{"formula": "monoclinic Na₄P₄O₁₂·4H₂O", "sg": "P2₁/c, no. 14", "xc": "r2SCAN shifted to the HSE06 gap", "refractive index at 589 nm for light polarized along b": 1.47, "refractive index at 22° from [001] at a wavelength of 589 nm": 1.49, "index of refraction at 20° to the a-axis for a wavelength of 589 nm": 1.50, "measured": "refractive index = 1.481 (at 589 nm, least principal value)"}
{"formula": "K6InTe4Cl", "sg": "P63mc", "xc": "r2SCAN+rVV10 shifted to the HSE06 gap", "refractive index at 589 nm (E ⊥ c)": 2.21, "refractive index for 589 nm light polarised parallel to the c-axis": 2.22}
{"formula": "HfTiGe₂O₈", "sg": "I-4m2, no. 119", "xc": "r2SCAN shifted to the HSE06 gap", "refractive index at 589 nm (E ⊥ c)": 2.09, "refractive index for 589 nm light polarised parallel to the c-axis": 2.18}
{"formula": "C₁₁H₁₇NO₉Zn", "sg": "P1, no. 1", "xc": "r2SCAN+rVV10 shifted to the HSE06 gap", "index of refraction at 30° to the a-axis for a wavelength of 589 nm": 1.52, "n (λ = 589 nm, E nearly ⊥ ab)": 1.75, "principal refractive index at 589 nm (48° from b)": 1.78}
{"formula": "LaI2F", "sg": "P63/mmc", "xc": "r2SCAN shifted to the HSE06 gap + spin-orbit coupling", "refractive index at 589 nm (E ⊥ c)": 2.14, "refractive index for 589 nm light polarised parallel to the c-axis": 2.21}
{"formula": "TlMnAsI6", "sg": "P312", "xc": "r2SCAN+U+rVV10 shifted to the HSE06 gap", "refractive index at 589 nm (E ⊥ c)": 2.90, "refractive index for 589 nm light polarised parallel to the c-axis": 2.85}
{"formula": "Cs₂TlAg₃Cl₆", "sg": "P4/mmm, no. 123", "xc": "r2SCAN+rVV10 shifted to the HSE06 gap", "refractive index at 589 nm (E ⊥ c)": 1.85, "refractive index for 589 nm light polarised parallel to the c-axis": 1.86}
{"formula": "LiCuAl₂S₄", "sg": "I-4, no. 82", "xc": "r2SCAN shifted to the HSE06 gap", "refractive index at 589 nm (E ⊥ c)": 2.27, "refractive index for 589 nm light polarised parallel to the c-axis": 2.25}